Calculated properties

Ni<sub>4</sub>AuCuSn<sub>2</sub> (R-3m), iron-for-nickel substitution (next to 1 Au, 3 Cu, 6 Ni and 4 Sn), 6.25% Fe by AM05 → density of states within about 0.4 eV of the Fermi level 0.605 states/eV per atom, spin polarisation near the Fermi level -12.25 %, net spin moment of the cell 2.471 μB, largest spin moment on one atom 2.135 μB
Nb2GeSe (Imm2) by WC → density of states within about 0.4 eV of the Fermi level 0.308 states/eV per atom
Hf<sub>3</sub>Zr<sub>2</sub>TiN<sub>6</sub> (C2/m) by r2SCAN meta-GGA → density of states within about 0.4 eV of the Fermi level 0.328 states/eV per atom
InGaTe<sub>2</sub> (R-3m), neutral vacancy on the indium sublattice, 28-atom cell by PBEsol+D3(BJ) → density of states within about 0.4 eV of the Fermi level 0.357 states/eV per atom